crystal & symmetry & method & average volume per atom [Å³ per atom] \\
\hline
CaBi & P6$_3$/mmc, #194 & vdW-DF3-opt2 & 34.0 \\
Ba$_2$Bi$_2$O$_2$Te$_3$ & C2/m, #12 & MACE-MPA-0 (machine-learned potential) & 31.5 \\